Calculations on AgBa4 in I4/m with DFT (r2SCAN) yield a mean atoms-in-molecules (AIM) charge on Ba of 0.42 e and a mean atoms-in-molecules (AIM) charge on Ag of -1.69 e.
With r2SCAN+rVV10, we obtain for Cs6Po2Se in Immm a mean atoms-in-molecules (AIM) charge on Cs of 0.73 e, a mean atoms-in-molecules (AIM) charge on Po of -1.43 e and a mean atoms-in-molecules (AIM) charge on Se of -1.50 e.